Calculated properties

## hcp Cd
r²SCAN+rVV10 results
formation energy: 0.0 eV per atom
expt.: Cd (α): formation enthalpy = -0.14 kcal/mol

## 1T-SiTe2 (P-3m1), (10-10) surface
r²SCAN+D4 results
work function: 4.8 eV

## Be1 Cd1 S2 (Pna2$_1$), carriers: holes
HSE06 with spin-orbit coupling where it matters, at 300 K results
density-of-states mass of the holes in HSE06: 1.06 mₑ

## FeGaAlSe4 (I-4)
r²SCAN results
formation energy: -0.7 eV per atom

## Ag16 Cd8 Pb1 S8 Se24 Si7 (Cm)
HSEsol results
net magnetic moment: 0.0 μB per atom

## Co1 Ge2 Rh1 (P2$_1$/m)
r²SCAN results
largest atomic moment: 1.09 μB
magnetisation: 0.00 T
size of the spin polarisation at Fermi level: 0.00 %
lead of parallel spins over the best other order: -73 meV per magnetic atom

## LuNbO4 (I41/amd)
r²SCAN results
net magnetic moment: 0.0 μB per atom

## Mg35 Se1 (Pm)
r²SCAN results
net magnetic moment: 0.0 μB per atom

## Cd2 Se1 Te1 (I$\bar{4}$2d)
HSE06 results
volume: 32 Å³ per atom

## Bi5 Ge2 O12 (C2/m)
r²SCAN results
elongation of the equilibrium shape: 1.11
flatness of the equilibrium shape: 1.23
share of the equilibrium shape on its main form of face: 27 %
mean surface energy of the equilibrium shape: 0.41 J/m²
formation energy of a 5 nm particle: -1.337 eV per atom
sphericity of the equilibrium shape: 0.90

## Ru1 Si1 Sr1 (P2$_1$3)
HSE06 results
calculated band gap: 0.0 eV

## Al2 B4 C5 Ti5 W4 (P6$_3$/mmc)
r²SCAN results
formation energy: -0.7 eV per atom